According to r2SCAN meta-GGA, rhombohedral V₆WO₁₂ [R-3] has a magnetic moment per atom of 0.63 Bohr magnetons per atom.